First-principles data

LDA on r2SCAN+rVV10 geometries run on the 180° domain wall on (21-30) in wurtzite BeO, an IDB* with a kink every 2½ cells, whose step moves those kinks, at +4% biaxial strain across the polar axis (remark: not checked against measurements) finished: wall energy = 230.7 mJ/m², barrier for the whole wall to move one step = 160.2 mJ/m²
rev-vdW-DF2//r2SCAN+rVV10 run on clean Ru(0001), reaction AlEt3 → AlEt2* + Et* (AlEt3 = triethylaluminium), in-plane cell area 1.01 nm² (remark: not checked against measurements; other bonds change too) finished: reaction energy (from the separated reactants to the adsorbed products, with the surface annealed) = -2.80 eV
r2SCAN + transition-state theory with a kT/h prefactor run on N vacancy near the interface of Si3N4 on the polar faces of Al0.25Ga0.75N, 1.4 Å into the Al0.25Ga0.75N from interface 1, the metal face, (0001), of Al0.25Ga0.75N against Si3N4, total charge +2, reaction: H in the N vacancy → the vacancy + H on a nearby anion (remark: one path at one site in one model; the products have a lower arrangement; not checked against measurements) finished: log10 of the zero-point-corrected reverse rate per second (at 125 °C) = 0.7, log10 of the zero-point-corrected reverse rate per second (at 400 °C) = 5.9
transition-state theory on optB88-vdW//r2SCAN+rVV10 run on amorphous MoO3 with 4.1 OH per nm² (a model of molybdenum's native oxide), reaction RuO4 → RuO4 (which only trades O with the surface, and is left with no bond to it), 1.46 nm² cell, gas at 10 Pa (remark: r2SCAN+rVV10 missed its lab check on sticking probabilities; a product has no bond to the surface, and might desorb; an upper limit; from a constrained structure, not a true saddle; one patch of a glass that a learned potential made; with estimated vibrations) finished: log10 of the reverse rate constant in s⁻¹ (250 °C) = 2.3
ωB97M-V//r2SCAN+rVV10 run on Zr(NMe2)4 adsorbed on Si(100)-(2×1), with one F on each dimer atom, coverage 0.85 per nm², reacted: split into ZrC4H12N2F2 (with F2 from the surface, unbound) and 2 × C2H6N (on Si), 2 Zr-N bonds opened (remark: not checked against measurements; other products may be lower) finished: reactive adsorption energy from the gas (negative if exothermic) = -3.03 eV
DD-r2SCAN run on o-HfO2 (space group Pca21), C_O–Mg_Hf complex, lowest-energy configuration for each charge state (remark: the supercell may bias an open shell's anisotropy; not checked against measurements) finished: slope of the formation energy with tensile biaxial strain in the (001) plane (charge +1, Fermi level at the valence band top) = -25 meV/%, slope of the formation energy with tensile strain under uniaxial stress along [100] (charge +1, Fermi level at the valence band top) = 37 meV/%
DFT-r2SCAN run on amorphous In-Ga-Zn-O (In:Ga:Zn = 5:1:3), O atom (bonded to 1 In, 1 Ga and 1 Zn; 2.85 Å from the defect) at an O vacancy holding one H (charge -1; as H on metal; the missing O was bonded to 2 In, 1 Ga and 1 Zn; nearest metals Ga at 2.0 Å, In at 2.2 Å, In at 2.2 Å, Zn at 2.3 Å and In at 3.4 Å) (remark: such values missed their lab check; a learned potential made the glass; it may ionize in a larger cell; metals trap two of the electrons, and in HSE06 such forms are almost never as stable as charge +1) finished: quadrupole coupling C_Q of ¹⁷O = 5.06 MHz, field-gradient asymmetry η = 0.86
optB88-vdW//r2SCAN+rVV10 run on amorphous SiO2 with 4.1×10¹⁴ OH/cm², reaction O-[C3H9Si]* + RuCpEt(CO)2 → O-Ru(C5H5)(CO)2* + [C3H9Si]Et (RuCpEt(CO)2 = dicarbonyl(cyclopentadienyl)(ethyl)ruthenium) at a full inhibitor layer of (dimethylamino)trimethylsilane (bound by SiMe3(NMe2) + H* → SiC3H9* + C2H7N; 2.8 per nm²), in-plane cell area 1.45 nm² (remark: not checked against measurements; from a constrained structure, not a true saddle; one patch of a glass that a learned potential made; the slab has a lower form) finished: transition-state energy (relative to the separated reactants) = 3.19 eV, activation barrier (from the adsorbed state) = 4.02 eV
LC-ωPBE-D3(BJ)/SMD//B3LYP-D4 run on the aqueous oxidation of the Si-H bond of Si-H on the dimer of a nine-atom cage cut from Si(100) and capped with H (a cluster model of silicon) by HO2⁻, 3 further explicit waters, etchant at 1 mol/L, multistep oxidation (remark: this method missed its lab check; the change with temperature is unreliable) finished: log10 of the Eyring rate per bond in s⁻¹ (80 °C, 1 mol/L of etchant) = -5.5
transition-state theory on RPBE//r2SCAN+rVV10 run on H-capped In0.5Ga0.5P(001)-2×2, reaction SiH4(g) + H* → SiH3* + H2(g) (exchange with a surface group; the molecule's H atom bonds to the surface group's H atom, and the rest of the molecule stays on the surface) at a surface P atom, one H atom per surface dimer, 1.28 nm² supercell (remark: not checked against measurements; one random arrangement of the alloy) finished: log10 of the rate of crossing the barrier in s⁻¹ (from the gas at 1 Torr, per free site, 400 °C) = -11.3, log10 of the rate of crossing the barrier in s⁻¹ (from the gas at 1 Torr, per free site, 550 °C) = -8.8, log10 of the rate of crossing the barrier in s⁻¹ (from the gas at 1 Torr, per free site, 700 °C) = -7.0
PBEsol ΔSCF on r2SCAN+rVV10 geometries run on bare Mo(110), C atom (bonded to 2 H, C and Si) of intact adsorbed Si(nPr)Cl3, coverage 0.89 per nm² (remark: its lab check passed, but had no case like this; at best metastable, as a reacted form is lower) finished: core-level C 1s binding energy (from the Fermi level, calibrated to one measured line) = 284.80 eV
B2GP-PLYP-D3(BJ)//ωB97X-D3(BJ) run on gas-phase dissociation Zr(NMe2)3 → Zr(NMe2)2 + NMe2 (remark: not checked against measurements; a ground state's spin is unsure) finished: bond dissociation energy at 0 K = 4.01 eV
LAK on r2SCAN geometries run on amorphous In2O3, O atom (neighbours In at 2.07 Å (which has 5 O), In at 2.17 Å (6 O), In at 2.24 Å (6 O); 2.66 Å from the defect) at an O vacancy (charge +2; the missing O was bonded to 4 In; nearest metals In at 2.1 Å, In at 2.2 Å, In at 2.3 Å, In at 2.7 Å and In at 3.5 Å) (remark: such values missed their lab check; a learned potential made the glass; the structure isn't a minimum in HSE06; includes a lasting rearrangement of the glass) finished: quadrupole coupling C_Q of ¹⁷O = 4.11 MHz, field-gradient asymmetry η = 0.71
RPBE run on diffusion of the Si self-interstitial along the Σ5 (310)[001] symmetric tilt grain boundary in fluorite NiSi2 (remark: not checked against measurements; the defect's lowest form includes an antisite, and might come apart; a path might leave an antisite behind) finished: migration barrier (along [1-30]) = 1.27 eV, migration barrier in the easiest direction minus the bulk's = 0.12 eV, migration barrier in the easiest direction minus the bulk's, plus the segregation energy = -2.75 eV
LAK on r2SCAN geometries run on amorphous In-Ga-Zn-O (In:Ga:Zn = 1:1:2), O atom (bonded to 1 Ga and 2 Zn; to 1 In, 1 Ga and 2 Zn without the defect; 2.38 Å from the defect) at an O vacancy holding two H (charge +2; as one H on metal and a hydroxyl; the missing O was bonded to 1 In, 1 Ga and 2 Zn; nearest metals In at 2.0 Å, Zn at 2.2 Å, Zn at 2.4 Å, Ga at 2.6 Å and Zn at 3.5 Å) (remark: such values missed their lab check; a learned potential made the glass; includes a lasting rearrangement of the glass) finished: quadrupole coupling C_Q of ¹⁷O = 4.92 MHz
r2SCAN ΔSCF on r2SCAN+rVV10 geometries run on clean NiSi(010) (Pnma setting, b the shortest axis), surface Si atom (bonded to 4 Ni and Si, and to Cl of the adsorbate; 0.1 Å above the adsorbate-free surface's top heavy atom) beside reacted BCl3 (split into BCl2 (on Ni and Si) and Cl (on Si)), surface coverage 0.89 nm⁻² (remark: its lab check passed, but had no case like this; the thin slab distorts; the surface is metastable, as it has a lower form; other products may be lower) finished: core-level Si 2p3/2 binding energy (from the Fermi level, calibrated to one measured line) = 99.78 eV, core-level Si 2p3/2 binding-energy shift (relative to the substrate's own line) = 0.21 eV, initial-state part of the Si 2p3/2 shift (relative to the substrate's own line) = 0.14 eV, final-state (screening) part of the Si 2p3/2 shift (relative to the substrate's own line) = 0.07 eV
rev-vdW-DF2 run on Co on Pd's site in free-standing monolayer PdSe2 (pentagonal) (remark: a lower bound, as the guest's own compounds aren't counted; not checked against measurements) finished: formation energy when neutral (Se-rich, with Co from hcp Co) = 0.45 eV, formation energy when neutral (Pd-rich, with Co from hcp Co) = 0.83 eV
PBE0-D3(BJ)//ωB97X-D3(BJ) run on gas-phase dissociative ionization e⁻ + ZrCl3(SMe) → ZrCl2(SMe)⁺ + Cl + 2 e⁻ (remark: not checked against measurements) finished: thermochemical threshold energy at 0 K = 12.14 eV
HSE06 + transition-state theory with a kT/h prefactor run on host-network oxygen near the interface of a-InGaZnO4 covered by a-SiO2, 2.2 Å into the amorphous InGaZnO4 from interface 1, total charge +1, reaction: O-H → H on another O, sought towards the channel's middle (remark: one path at one site in one model; the products have a lower arrangement; not checked against measurements) finished: log10 of the zero-point-corrected reverse rate per second (at 125 °C) = 9.7, log10 of the zero-point-corrected reverse rate per second (at 400 °C) = 11.2
LAK on r2SCAN geometries run on InGaZnO4 (R3m) with Lu on 6.25% of the Zn sites (7.7×10²⁰ cm⁻³), crystal with Ga and Zn in separate layers, periodic array of neutral dopants, at the undoped r2SCAN lattice, no spin-orbit coupling (remark: not checked against measurements) finished: Fermi level above the conduction band edge (undoped host with as many electrons in rigid bands) = 0.971 eV, density of states at the Fermi level (undoped host with as many electrons in rigid bands) = 1.5e+21 per eV per cm³
optB88-vdW//rev-vdW-DF2 run on the reaction Nb(CH3)2* → Nb(CH3)* + CH3* on Si-terminated NbSi2(10-12) (remark: the same calculation in rev-vdW-DF2 missed its lab check; a bond is so stretched that an adsorbate may be little more than its pieces) finished: activation barrier from the adsorbed reactant = 0.06 eV
DFT-PBEsol run on t-phase Hf0.5Zr0.5O2 (space group P42/nmc) with 6.25 cation% Ce, in-plane cell vectors of the polar phase's (001) plane scaled by -1% biaxial strain, own orientation of lowest energy, one special quasi-random Hf15Zr15Ce2O64 cell (remark: the same calculation in r2SCAN+rVV10 missed its lab check) finished: energy relative to the polar Pca21 film = 36.3 meV per formula unit
ωB97M-V/SMD//B3LYP-D4 run on the aqueous oxidation of the Ge-H bond of GeH(GeH3)(OH)-H (a cluster model of germanium) by HO2⁻, 3 further explicit waters, etchant at 1 mol/L, multistep oxidation (remark: this method missed its lab check; probably too high, as this functional overestimates saddles with a long O-O bond) finished: electronic energy of the second transition state relative to the separated reactants (H-O forms, Ge-H breaks and O-O breaks) = 63.1 kJ/mol
DFT-r2SCAN run on amorphous In-Ga mixed oxide with a molar In-to-Ga ratio of 3:1, In atom (bonded to 6 O at 2.15 to 2.31 Å), quenched, defect-free, sample ID 4 (remark: such values missed their lab check, which had only other elements; a learned potential made the glass) finished: quadrupole coupling C_Q of ¹¹⁵In = 128 MHz, field-gradient asymmetry η = 0.31